Computed values

According to HSE06@PBE, ordered CsPbCl1.5I1.5 in P-4m2 has a theoretical bandgap energy of 1.97 eV.

At the PBEsol level, P2-NaCoO2 in P63/mmc (remark: doubtful) shows a theoretical bandgap energy of 0.77 eV.